First-principles data

r²SCAN+rVV10 run on Cu4AuPO4 (space group P-1) finished: ρ_calc = 7.73 g/cm^3, formation energy ΔEcp relative to the most competing phases = 35 meV atom⁻¹, cohesive energy = 4.62 eV atom⁻¹, DOS at the Fermi level = 0.11 per eV per atom
r²SCAN+rVV10 run on Ti2(CN2)N2 (space group P-3m1) finished: ρ_calc = 3.73 g/cm^3, formation energy ΔEcp relative to the most competing phases = 123 meV atom⁻¹, cohesive energy = 6.32 eV atom⁻¹
DFT-r2SCAN run on ordered W0.5Mo0.5N2 (space group No. 4) finished: ρ_calc = 9.12 g/cm^3, cohesive energy = 5.71 eV atom⁻¹
r²SCAN+U run on Fe7SiO12 (space group Fdd2) finished: ρ_calc = 4.82 g/cm^3, formation energy ΔEcp relative to the most competing phases = 72 meV atom⁻¹
DFT-r2SCAN run on Tb2Mn2O5 (space group Cm) finished: ρ_calc = 6.64 g/cm^3, formation energy ΔEcp relative to the most competing phases = 161 meV atom⁻¹
r²SCAN+rVV10 run on LaAgMgSe3 (space group No. 12) finished: ρ_calc = 5.95 g/cm^3, formation energy ΔEcp relative to the most competing phases = 22 meV atom⁻¹, cohesive energy = 4.38 eV atom⁻¹
DFT-r2SCAN run on Mg3ZrO5 (space group Pmma) finished: ρ_calc = 4.10 g/cm^3, formation energy ΔEcp relative to the most competing phases = 55 meV atom⁻¹, cohesive energy = 5.96 eV atom⁻¹
DFT-HSE06 run on PrCuO3 (space group R-3c) finished: ρ_calc = 7.44 g/cm^3, formation energy ΔEcp relative to the most competing phases = 75 meV atom⁻¹
r²SCAN+rVV10 run on In2SnO4 (space group No. 90) finished: ρ_calc = 6.54 g/cm^3, cohesive energy = 4.53 eV atom⁻¹
DFT-r2SCAN run on NbMoSn2 (space group P2/c) finished: ρ_calc = 8.42 g/cm^3, formation energy ΔEcp relative to the most competing phases = 77 meV atom⁻¹, cohesive energy = 4.66 eV atom⁻¹, DOS at the Fermi level = 0.44 per eV per atom
r²SCAN+rVV10 run on HgGeMoBr6 (space group No. 2) finished: ρ_calc = 5.26 g/cm^3, formation energy ΔEcp relative to the most competing phases = 35 meV atom⁻¹, cohesive energy = 2.80 eV atom⁻¹
r²SCAN+rVV10 run on K2BaTe2 (space group No. 164) finished: ρ_calc = 3.64 g/cm^3, formation energy ΔEcp relative to the most competing phases = 47 meV atom⁻¹, cohesive energy = 3.34 eV atom⁻¹